DFT results

formula & space group & method & result \\
\hline
Al3MnSc3Si2 & P-62m & r²SCAN & nearest neighbours (Al–Si) 2.57 Å; nearest neighbours (Mn–Al) 2.57 Å; nearest neighbours (Sc–Mn) 2.78 Å \\
EuCm3V4O16 & C222 & r²SCAN & net moment 13 μB per formula unit; magnetisation 0.45 T \\
CrGdSeO6 & P-31c & r2SCAN+U & quadrupole coupling size (O) 8.42 MHz; highest NQR line (O) 2.43 MHz \\
SnAuLa4 & P21/m & r²SCAN & states at Fermi level with spin-orbit coupling 0.92 per eV per atom \\
InY2 & P63/mmc & r²SCAN & interband ε2 (3 eV) 11; interband ε2 (5 eV) 5.8 \\
TcMnCl6 & C2 & r2SCAN+U+rVV10 & nearest neighbours (Tc–Cl) 2.36 Å; nearest neighbours (Mn–Cl) 2.51 Å \\
body-centered cubic Sn & - & r²SCAN & electrons per atom (filled shells, Sn 5s) 1.7; band centre from the Fermi level (filled shells, Sn 5s) -6.52 eV; electrons per atom (filled shells, Sn 5p) 2.3; band centre from the Fermi level (filled shells, Sn 5p) -3.30 eV \\
Pd3MnCa2Ge4 & P-4m2 & r²SCAN & elastic constant (C11) 125 GPa; elastic constant (C12) 54.7 GPa; elastic constant (C13) 85.0 GPa; elastic constant (C33) 134 GPa; elastic constant (C44) 34.0 GPa; elastic constant (C66) 26.5 GPa \\
In9Rh4La11 & Cmmm & r²SCAN & electrons per atom (filled shells, In 5s) 1.2; band centre from the Fermi level (filled shells, In 5s) -5.42 eV; electrons per atom (filled shells, In 5p) 2.0; band centre from the Fermi level (filled shells, In 5p) -1.60 eV \\
ZnMn2V & P4/mmm & r²SCAN & volume 13.7 Å³ per atom \\
YPS4 & P-1 & r2SCAN+rVV10 & electron mass within layers 0.80 m_e; electron density of states mass 1.8 m_e; effective density of conduction states at 300 K 6.1e+19 per cm³; distance to the next conduction band 0.43 eV; hole mass 2.0 m_e; hole mass within layers 1.9 m_e \\
Fe2AcSr3O8 & Amm2 & HSE06 & sizes of the largest moments within atomic spheres (Fe) 3.79 μB; sizes of the largest moments within atomic spheres (O) 0.12 μB \\